Computed values

Calculations on gaseous CoCl(CO)3⁻ (doublet, anion of: tricarbonylchlorocobalt) with ωB97X-D3(BJ) yield a largest carbon–cobalt–chlorine bond angle of 114 °.